Calculated properties

amorphous multicomponent oxide with In, Ga and Zn cations in a mole ratio of 1:2:1, O atom (bonded to 2 Ga and 1 Zn; 2.96 Å from the defect) at an O vacancy (charge 0; the missing O was bonded to 1 In and 2 Zn; nearest metals Zn at 1.6 Å, In at 1.6 Å, Zn at 1.9 Å, Ga at 3.4 Å and Ga at 3.6 Å)
functional: LAK on r2SCAN geometries
remark: such values missed their lab check; a learned potential made the glass
electric quadrupole coupling constant C_Q of the O-17 nucleus: 5.29 MHz

hydroxylated wurtzite ZnO(0001) with 5.6 bridging OH/nm², reaction OH* + MeOH → OMe* + H2O (surface group's replacement), 1.08 nm² surface cell
functional: rev-vdW-DF2//r2SCAN+rVV10
remark: not checked against measurements; the polar slab has an unscreened field
energy of adsorption before reaction, with negative values for bound states: -0.89 eV
reaction energy for the lowest-energy site found, between separated reactants and separated products: -0.09 eV